Calculated properties

With r2SCAN, we obtain for Mo₃Ti₂HfSi₁₂ (space group C222, #21) a theoretical density of 5.96 g/cc, a ΔE vs. competing phases of 45 meV per atom, a cohesive energy E_c of 5.39 eV per atom and a N(E_F) of 0.36 per eV per atom.